First-principles data

Mg4NiRhPd2Sb4 (space group #23) was studied in GGA-PBEsol, where its density equals 6.851 g/cm³, its mean distance to the nearest neighbour equals 2.677 Å, its lattice constant a equals 6.103 Å, its lattice constant b equals 6.132 Å, its lattice constant c equals 12.42 Å and its mean distance from the Pd site to its 12 nearest neighbours equals 2.854 Å.
Within HSE06, MgHfN2 (space group P3m1) is found to have a density of 7.720 g/cm³, a mean distance to the nearest neighbour of 2.074 Å, a lattice constant a of 3.249 Å, a lattice constant c of 5.429 Å and a mean distance from the Mg site to its 4 nearest neighbours of 2.119 Å.
Within r²SCAN, Hg7Al (space group Fm-3m) is found to have a density of 11.98 g/cm³, a mean distance to the nearest neighbour of 3.273 Å, a lattice constant a of 9.259 Å and a mean distance from the Hg site to its 12 nearest neighbours of 3.273 Å.
WHf2S4Se2 (space group #156) was studied in r2SCAN+D3(BJ), where its density equals 6.911 g/cm³, its mean distance to the nearest neighbour equals 2.542 Å, its lattice constant a equals 3.444 Å, its lattice constant c equals 19.34 Å and its mean distance from the Hf site to its 6 nearest neighbours equals 2.533 Å.
RuMnIr6 (space group P4/mmm) was studied in GGA-PBEsol, where its density equals 19.84 g/cm³, its mean distance to the nearest neighbour equals 2.684 Å, its lattice constant a equals 3.796 Å, its lattice constant c equals 7.604 Å and its mean distance from the Mn site to its 12 nearest neighbours equals 2.684 Å.
TaCoPtAl5 (space group Pmm2) was studied in r²SCAN, where its density equals 8.210 g/cm³, its mean distance to the nearest neighbour equals 2.596 Å, its lattice constant a equals 3.681 Å, its lattice constant b equals 3.779 Å, its lattice constant c equals 8.286 Å and its mean distance from the Pt site to its 12 nearest neighbours equals 2.740 Å.
Pb2CaB2Se6 (space group #12) was studied in HSE06, where its density equals 5.159 g/cm³, its mean distance to the nearest neighbour equals 2.199 Å, its lattice constant a equals 11.50 Å, its lattice constant b equals 7.261 Å, its lattice constant c equals 8.105 Å and its β of the conventional cell equals 115.3 °.
ScGeNO2 (space group #74) was studied in HSE06, where its density equals 5.454 g/cm³, its mean distance to the nearest neighbour equals 1.949 Å, its lattice constant a equals 5.190 Å, its lattice constant b equals 7.347 Å, its lattice constant c equals 5.225 Å and its mean distance from the Ge site to its 6 nearest neighbours equals 1.918 Å.